Calculated properties

Cl atom loss from gaseous TiCl(NH₂)₃ to form Ti(NH₂)₃
functional: CCSD(T)//ωB97X-D3(BJ)
remark: not checked against measurements; some of this molecule's thresholds have a large triples correction
bond dissociation energy D_0: 4.63 eV

unimolecular gas-phase decomposition of MgBr(NH₂) to MgBr + NH₂
functional: PBE0-D3(BJ)//ωB97X-D3(BJ)
remark: not checked against measurements
bond dissociation energy D_0: 3.32 eV

Br atom loss from gaseous CrOBr₃ to form CrOBr₂
functional: ωB97M-V//ωB97X-D3(BJ)
remark: not checked against measurements; unsure, as CCSD(T) disagrees
bond dissociation energy D_0: 1.34 eV

the gas-phase dissociation GeMe3Cl → GeMe2Cl + CH3
functional: r2SCAN-D4//ωB97X-D3(BJ)
remark: not checked against measurements
bond dissociation energy D_0: 3.13 eV

gas-phase dissociation HfI(NMe2) → Hf(NMe2) + I
functional: ωB97M-V//ωB97X-D3(BJ)
remark: not checked against measurements; includes a large, rough spin-orbit shift
bond dissociation energy D_0: 3.58 eV

the gas-phase dissociation PtOCl2 → PtCl2 + O
functional: PBE0-D3(BJ)//ωB97X-D3(BJ)
remark: not checked against measurements; a ground state's spin is unsure
bond dissociation energy D_0: 2.52 eV

O atom loss from gaseous GaOF to form GaF
functional: ωB97M-V//ωB97X-D3(BJ)
remark: not checked against measurements
bond dissociation energy D_0: 2.63 eV

H atom loss from gaseous CoH₂F to form CoHF
functional: PBE0-D3(BJ)//ωB97X-D3(BJ)
remark: not checked against measurements; a ground state's spin is unsure; a species has a lower, rearranged form
bond dissociation energy D_0: 0.42 eV

the gas-phase dissociation Nb(NtBu)Cl2 → NbCl2 + NtBu
functional: ωB97M-V//ωB97X-D3(BJ)
remark: not checked against measurements
bond dissociation energy D_0: 5.26 eV

Br atom loss from gaseous IrCl₂Br to form IrCl₂
functional: PBE0-D3(BJ)//ωB97X-D3(BJ)
remark: not checked against measurements
bond dissociation energy D_0: 2.13 eV

H atom loss from gaseous BH(OH) to form B(OH)
functional: ωB97M-V//ωB97X-D3(BJ)
remark: not checked against measurements
bond dissociation energy D_0: 2.22 eV

gas-phase dissociation NiMe → Ni + CH3
functional: B2GP-PLYP-D3(BJ)//ωB97X-D3(BJ)
remark: not checked against measurements; the double hybrid and the other functionals disagree; spin-contaminated
bond dissociation energy D_0: 1.63 eV